First-principles data

(SH)_Se in free-standing monolayer 2H-WSe<sub>2</sub> was studied in r2SCAN+rVV10 (remark: a lower bound, as the guest's own compounds aren't counted; not checked against measurements), where its formation energy when neutral (W-rich, with S from α-S and H from H2 gas) equals 0.16 eV and its formation energy when neutral (Se-rich, with S from α-S and H from H2 gas) equals 0.97 eV.
Within rev-vdW-DF2, Si on Mo's site in free-standing monolayer 2H-MoS2 (remark: not checked against measurements) is found to have a formation energy when neutral (from diamond-structure Si and bcc Mo) of 4.21 eV.
Within rev-vdW-DF2, substitutional C on the Se site in freestanding 2H-MoSe<sub>2</sub> monolayer (remark: not checked against measurements) is found to have a formation energy when neutral (from graphite and solid Se) of 3.10 eV.
substitutional N on the S site in freestanding 2H-WS<sub>2</sub> monolayer was studied in rev-vdW-DF2 (remark: not checked against measurements), where its E<sub>f</sub> (q = 0) relative to N<sub>2</sub> gas and α-S equals 1.62 eV.